When P2-CoNaO2 (P63/mmc, No. 194) is calculated with DFT-PBE, the energy relative to the R-3m structure is 11.01 meV/atom.